First-principles data

AgZn2Lu3Li3 (space group #189) by vdW-DF-cx (remark: doubtful: it includes the strain energy of another functional's geometry) => energy of mixing from LiLuZn and LiLuAg in the P-62m structure -3.563 meV/atom
AlGa3InSb5 (space group #160), +2% biaxial strain in the (0001) plane, other dimensions held by HSE06 hybrid DFT => computed band gap 0.3 eV
Ti2NiHfSi4 (space group #6) by HSE06 hybrid DFT => computed band gap 0.0 eV
TlCdRhCl6 (space group P312), +1% biaxial strain in the (10-10) plane by GW (G₀W₀@PBEsol) => computed band gap 3.2 eV